| Formula | Symmetry | Case | Method | Remark | Result |
|---|---|---|---|---|---|
| AuCuSn2 | P312 | Ag substituting for Cu (site 1 of 3), 11.1% Ag | r2SCAN+D3(BJ) | - | average DOS within approximately ±0.4 eV of the Fermi level 0.330 states/eV per atom |
| Cd2HfZrO6 | R3, #146 | - | DFT-PBE | doubtful: it includes the strain energy of another functional's geometry | formation energy from the elements -2.4 eV per atom |
| Ta3Nb4VC2N6 | Cm, #8 | - | MACE-MPA-0 (machine-learned potential) | - | formation energy from the elements -0.8 eV per atom |
| SiGe5N8 | Pm | neutral Ge vacancy (site 4 of 5), 42-atom cell | DFT-HSE06 | - | computed HOMO-LUMO energy gap ΔEHL 1.560 eV; net spin magnetisation per cell 4 μ_B; largest single-site spin moment (m_max) 0.629 μ_B |
| Sr2SeS | P4/nmm, #129 | Sb substituting for Se (site 2 of 2), 25% Sb | DFT-HSE06 | doubtful: the moment doesn't fit the electron count, so bands are partly filled on this k-mesh | computed largest spacing between adjacent energy levels near the Fermi level 0.904 eV; computed HOMO-LUMO energy gap ΔEHL 0.000 eV; net spin magnetisation per cell 0.555 μ_B; largest single-site spin moment (m_max) 0.221 μ_B |
| Ti2ZrNbSi8 | Cm, #8 | - | DFT-PBEsol | - | formation energy from the elements -0.6 eV per atom |
| Ta2W2Mo | I4mm, #107 | - | PET-MAD-S 1.6 (machine-learned potential) | without LO-TO splitting | top zone-centre optical mode 213 cm⁻¹ |
| NiAs-type CrSb | P63/mmc | (10-10) surface, 6.8 Å film | DFT (LDA) | - | work function 5.0 eV |
| BiSbSeTe2 | R3m, #160 | atomically thin sheet, 2 layers | DFT-PBE | - | electron affinity 4.5 eV |
| K4ZnP2 | R-3m, #166 | Ag substituting for Zn, under +3% of biaxial strain in the (0001) plane (on the ordered crystal's own axes), 1 in 4 | DFT-PBE | - | net spin magnetisation per cell 1 μ_B; largest single-site spin moment (m_max) 0.314 μ_B |
| Pb6Te2SSe3 | Cm, #8 | - | revTPSS | - | mixing enthalpy with respect to Cm Pb2SSe and Cm Pb2TeSe 11.45 meV per atom |
| Fe3Pt6NiAg2 | C2/m, #12 | - | DFT-PBE | - | formation energy from the elements -0.1 eV per atom |
| Au5CuSn6 | P-3m1, #164 | - | MACE-MPA-0 (machine-learned potential) | - | volume per atom 23 Å³ per atom |
| Ta2Mo2O11 | R-3m, #166 | - | PBE+D3(BJ) | - | volume per atom 16 Å³ per atom |
| HfZr3O8 | Pmm2 | neutral Li interstitial, 24-atom cell | DFT-PBEsol | - | net spin magnetisation per cell 1 μ_B; largest single-site spin moment (m_max) 0.182 μ_B |
| Sn2SeS3 | P-3m1, #164 | atomically thin sheet, 3 layers | RPBE+D3 | - | electron affinity 5.1 eV |